Calculated properties

DFT (PBEsol) predicts that intermetallic Hf2TiMnAl3 (space group P6mm) has an alloy formation enthalpy from the P6/mmm parent compounds Hf2Ti2Al3 and Hf2Mn2Al3 of -18.59 meV per atom, a VRH Poisson's ratio of 0.214, a longitudinal sound velocity v_l (polycrystalline) of 5.260 km/s, a v_t (polycrystal) of 3.172 km/s and a Debye temperature derived from elastic moduli of 411.6 K.